Computed values

optB88-vdW//r2SCAN+rVV10 run on bare W(110), reaction Ta(NMe2)5 → Ta(NMe2)4* + NMe2* (Ta(NMe2)5 = pentakis(dimethylamido)tantalum), 1.13 nm² cell (remark: not checked against measurements) finished: reaction energy (from the separated reactants to the adsorbed products, with the surface annealed) = -3.63 eV
DD-PBE0 on HSE06 geometries run on 4H-SiC in P63mc, N on C's site next to O on C's site, 4H polytype, charge 0, spin 1/2, on the hexagonal site of C and the quasi-cubic site of C, about Cs symmetry, nucleus: O with 2 Si at 1.66 Å, part of the defect, 2.4 Å from the atom with the most spin (remark: this charge is never the stable one) finished: isotropic ¹⁷O hyperfine coupling a = -57.1 MHz, axial ¹⁷O hyperfine coupling b (A∥ = a + 2b) = -11.8 MHz, quadrupole coupling eQVzz/h of ¹⁷O = -5.38 MHz, net spin on the atom (in its Voronoi cell) = 0.085 electrons
rev-vdW-DF2 run on SiCl(CH₃)₃/Ir(111) adsorption system finished: zero-point energy change on adsorption = 0 eV, net Bader charge on the adsorbate = 0.10 e, work function change on adsorption (one adsorbate per 1.03 nm²) = -1.32 eV, highest harmonic wavenumber of the adsorbate = 3034 cm-1
r2SCAN on r2SCAN+rVV10 geometries run on bare, unpassivated (0001) surface of the α polymorph of Al₂O₃, surface Al atom (bonded to 3 O, and to O of the adsorbate; 0.3 Å above the adsorbate-free surface's top heavy atom) beside intact adsorbed H2O, coverage 0.73 per nm² finished: Bader charge of Al (ground state) = 2.48 e, Bader charge of Al (with the core hole, counting its charge) = 2.97 e
r2SCAN+rVV10 run on HCl-adsorbed rutile TiO₂(110) (surface density 3.5 HCl nm⁻², no preadsorbed species), 1.15 nm² cell (remark: a rebuilt layer, which a real surface needn't reach; sensitive to the slab's thickness) finished: mean Bader charge (added Cl bonded to 1 Ti) = -0.60 e, mean Cl-Ti bond length (added Cl bonded to 1 Ti) = 2.351 Å
RPBE//rev-vdW-DF2 run on dissociation of Ta(NH₂)* into Ta(NH)* and H* on N-terminated ε-TaN(101̄1) finished: activation barrier from the adsorbed reactant = 1.01 eV
B2GP-PLYP-D3(BJ)//ωB97X-D3(BJ) run on gas-phase ion-pair formation e⁻ + RhCp(C2H4)(CO) → RhCp(C2H4)⁻ + CO⁺ + e⁻ (remark: not checked against measurements) finished: thermochemical threshold energy at 0 K = 15.42 eV
PBE0-D3(BJ)//ωB97X-D3(BJ) run on CoBr(CO)₃ → Co(CO)₃ + Br (gas phase) (remark: not checked against measurements; a ground state's spin is unsure) finished: bond dissociation energy at 0 K = 2.97 eV